DFT results

MACE-MPA-0 (machine-learned potential) predicts that ordered Sr0.5Ca0.5HfO3 (space group Fm-3m) has a ΔE_f of -3.46 eV atom⁻¹.